DFT results

HSE06 ΔSCF on r2SCAN geometries predicts that the (S_O–N_O) defect complex in α-quartz silicon dioxide (charge +1, atom: N with 1 S at 1.74 Å and 2 Si at 1.76 to 1.77 Å, part of the defect) (remark: such values missed their lab check) has a core-level N 1s binding-energy shift (relative to N on O's site at charge -1) of 5.92 eV.
r2SCAN ΔSCF on r2SCAN+rVV10 geometries gives an N atom (bonded to 2 C) of gaseous N,N'-dimethylacetamidine (HMe-amd) (isolated molecule) a core-level N 1s binding energy (from the vacuum level, calibrated to one measured line) of 403.09 eV, a core-level N 1s binding-energy shift (relative to N bonded to 3 H in gaseous NH3) of -2.43 eV, an initial-state part of the N 1s shift (relative to N bonded to 3 H in gaseous NH3) of -0.71 eV and a final-state (screening) part of the N 1s shift (relative to N bonded to 3 H in gaseous NH3) of -1.72 eV.
rev-vdW-DF2 gives MeNH2 adsorbed on bare Mo(110) (0.89 intact molecules per nm²) (remark: the same calculation in r2SCAN+rVV10 missed its lab check) an adsorption energy (negative if bound) of -1.29 eV.
HSE06 on r2SCAN geometries predicts that an O atom (bonded to 1 Ga and 3 Zn; 3.00 Å from the defect) at interstitial H (charge +1; as a hydroxyl; nearest metals Zn at 2.3 Å, Zn at 2.4 Å, Zn at 2.5 Å, Zn at 2.8 Å and Zn at 3.2 Å) in amorphous GaZnO_x (Ga/Zn = 1/1) (remark: such values missed their lab check; a learned potential made the glass) has a quadrupole coupling C_Q of ¹⁷O of 3.42 MHz.
r2SCAN meta-GGA gives interstitial O in amorphous Ga-Zn oxide (Ga:Zn = 2:1) (charge 0, as a peroxide ion, with O bonded to Ga at 1.92 Å, Zn at 1.96 Å, and O bonded to Ga at 1.87 Å) (remark: a learned potential made the glass; the holes would rather be in the valence band) a O-O bond length of 1.459 Å, a highest harmonic wavenumber of the defect's atoms, with the host held of 939 cm-1 and a mean Bader charge of that O of -0.69 e.
HSE06 on r2SCAN+rVV10 geometries predicts that zinc blende AlN co-doped with 8.33% Mg and 8.33% Hf on the cation sites (σ = 0, single SQS configuration, Al₄₀Mg₄Hf₄N₄₈) (remark: not checked against measurements) has an energy relative to the wurtzite phase of 58.8 meV per formula unit.
HSE06 hybrid DFT predicts that O-deficient site (V_O) with added H close to the a-HfO₂/a-In₂O₃ interface (d_int = 1.0 Å (in a-HfO₂, from interface #1)) (remark: one site in one model; not checked against measurements) has a binding energy (positive if bound) relative to a free H atom (charge +1 before and after) of 3.14 eV.
r2SCAN+rVV10 on r2SCAN geometries predicts that Al dissolved interstitially in amorphous silicon nitride SiN:H with 20% H (Fermi level at the middle of the band gap) (remark: not checked against measurements; the glass is a bond-switching model; the guest binds to a flaw of the glass in some cells) has a most stable charge state of 1 e.